Crystal  Symmetry  Theory  abs(P(E_F)) [%]
YbScAu2  Fm-3m, no. 225  r2SCAN+rVV10  22